First-principles data

Within DFT-PBE, the zirconium vanadium nitride ZrV₂N₂ (No. 166) is found to have a shear modulus of elasticity of 103 GPa and an elastic modulus of 268 GPa.